DFT results

Crystal, Space group, Functional, Optical absorption coefficient for vertical transitions at a wavelength of 589 nm [per μm]
Rb2LiTiSb2, Ibam, r2SCAN+rVV10 shifted to the HSE06 gap, 4.3
KCr₃S₃, "P6₃/m, No. 176", r2SCAN shifted to the HSE06 gap, 7.6
BaFe₂CmO₅, "P4/mmm, No. 123", r2SCAN+U shifted to the HSE06 gap, 25
RbIrHCl6, Pm, r2SCAN+rVV10 shifted to the HSE06 gap, 39
Cs4CdBi2, R-3m, r2SCAN shifted to the HSE06 gap + SOC, 20
C2H12BI3N2, P21/m, r2SCAN+rVV10 shifted to the HSE06 gap, 37
Ca₂AgSbO₆, "P2₁/m, No. 11", r2SCAN shifted to the HSE06 gap, 12
SrGeIrO₆, "P-31c, No. 163", r2SCAN shifted to the HSE06 gap, 7.5